DFT results

Compound	Space group	Case	Theory	Density of states within about 0.2 eV of the Fermi level [states/eV per atom]	Spin polarisation near the Fermi level [%]	Largest spin moment on one atom [μB]
MnPtAl	P63/mmc	(11-20) slab, 6.4 Å thick film	GGA-PBEsol	0.781	-49.47	3.566